Calculated properties

CCHCC(O)CH2CH2CC/Ir(100) adsorption system by rev-vdW-DF2 => total net Bader charge summed over the adsorbate atoms -1.23 e, work function change upon adsorption at one adsorbate per 1.19 nm² -0.84 eV, top harmonic vibrational frequency of the adsorbed species 3036 1/cm
Fe_4 cluster on the clean TiC(100) surface, most stable flat-lying geometry by r²SCAN+rVV10 => shortest Fe-Fe internuclear distance in the cluster 2.35 angstrom, d_min(C_surf) 1.84 angstrom, total Bader charge of the cluster 0.73 e, net Hirshfeld spin moment of the cluster 11.6 μ_B, energy to detach the cluster from the support with its shape held frozen (positive if bound) 8.75 eV
aqueous reaction of the HF2⁻ ion with Sn(OH)3-NHSn(OH)3 (a model cluster for the oxidised surface of tin nitride) that breaks the Sn–N bond, 3 added explicit waters, c(etchant) = 1 mol/L, via initial addition of the new group to the metal by PBE0-D3(BJ)/SMD//B3LYP-D4 (remark: this method missed its lab check; the metal has fewer neighbors than in many solids, so may react far more easily than its film; the metal may hold too few waters; ωB97M-V's barriers on metals are below measured ones; forms with a further bridge, which can be much lower, were left out) => largest free energy barrier at 25 °C measured from the reactants or any preceding minimum 70.7 kJ mol⁻¹, per-bond log10 TST rate (rate in s⁻¹) for 1 M etchant at T = 25 °C 0.4
B2H6/GaN(10-10), clean surface, adsorbed without dissociation, 1.01/nm² by HSE06-D3//r²SCAN+rVV10 (remark: not checked against measurements; at best metastable, as a reacted form is lower in r2SCAN+rVV10) => adsorption energy, negative when adsorption is favourable -0.72 eV
Fe 3-mer on Si(111) with a complete CH3 termination of one CH3 on every top Si atom, lowest-lying isomer found, unreacted with the support by GGA-PBEsol (remark: the same calculation in r2SCAN+rVV10 missed its lab check; may include a change of the surface itself; an atom lies within the surface; the lowest form lies wholly beneath the top layer; the flat form isn't level) => Eb = [n E_adatom/slab − E_cluster/slab − (n − 1) E_slab]/n 0.32 eV, E_(N−1) + E1 − EN (adsorbed clusters and isolated adatom) 0.72 eV
zinc-blende ZnS(110), with one H2S for each top Zn, a third of them split into SH and H, band of the wag of SH2 bonded to Zn (mixed with the rock of SH2 bonded to Zn; the lower in wavenumber of 2 such; one mode per cell) at the reacting site after the step S-H* + HfCl4 → S-HfCl3* + HCl, 1.2 nm² cell by r²SCAN+rVV10 (remark: the product may have lower forms) => share of the assigned vibration in the band 77 %
amorphous In-Zn mixed oxide with a molar In-to-Zn ratio of 1:5, O atom (of a hydroxyl; neighbours Zn at 1.95 Å (which has 4 O), Zn at 2.07 Å (4 O), Zn at 2.17 Å (4 O); H at 1.011 Å; 1.01 Å from the defect) at interstitial H (charge +1; as a hydroxyl; nearest metals Zn at 2.3 Å, Zn at 2.4 Å, Zn at 2.8 Å, Zn at 2.8 Å and Zn at 2.8 Å), 1 eV smearing, energy calibration from the experimental ZnO peak position by LAK with a full core hole on r²SCAN geometries (remark: such values missed their lab check; a learned potential made the glass) => O K-edge XANES onset energy at σ = 0.25 Mb 533.38 eV, normalized first moment of the O K-edge XAS spectrum over 528–548 eV 539.56 eV, position of the 1st of 2 absorption peaks at the O K edge 535.3 eV, O K-edge NEXAFS peak energy (2nd peak out of 2) 539.3 eV
m-ZrO2 (space group P21/c) with uncompensated oxygen vacancies at 3.12% of oxygen sites, epitaxially matched to polar-phase (001) at +2% in-plane biaxial strain, oriented to minimize its own energy, Zr32O62 cell by GGA-PBEsol (remark: not checked against measurements) => relative energy with respect to the ferroelectric Pca2_1 film -72.5 meV per formula unit
Sb_5 on bare Ge(100)-p(2×2) with tilted (buckled) dimers, lowest-lying isomer found, unreacted with the support by r²SCAN+rVV10 (remark: this method missed its lab check; may include a change of the surface itself) => Eb/n relative to isolated gas-phase atoms (positive = bound) 3.10 eV, fragmentation energy into adsorbed clusters of 3 and 2 atoms -0.18 eV
CH3C(C)NC* on Al/Co-terminated CoAl(110) precovered with 3.3 AlCl/nm², surface cell area 0.91 nm² by rev-vdW-DF2 (remark: this method missed its lab check on clean surfaces; the program warned about an electronic state) => adsorption energy penalty vs. the clean surface (positive = weaker binding) -0.15 eV
amorphous In-Ga-Zn-O (In:Ga:Zn = 3:1:1), 11 O atoms (those within 4 Å of the defect) at an O vacancy (charge +2; the missing O was bonded to 3 In; nearest metals In at 2.4 Å, In at 2.5 Å, In at 3.0 Å, Zn at 3.1 Å and In at 3.2 Å) by r²SCAN (remark: not checked against measurements; a learned potential made the glass; without the cell's charged background, about 0.2 eV higher per unit of positive charge) => initial-state contribution to the mean oxygen 1s binding-energy shift from the same atoms in the absence of the defect 0.16 eV
clean (-111)-oriented monoclinic HfO2 surface, F atom (bonded to Hf of the surface) of reacted SiMe3F (split into C3H9Si (on O) and F (on Hf)), surface coverage 0.76 nm⁻² by HSE06 ΔSCF on r²SCAN+rVV10 geometries (remark: not checked against measurements; other products may be lower) => core-level F 1s binding-energy shift (relative to F bonded to Si in gaseous SiMe3F) -2.70 eV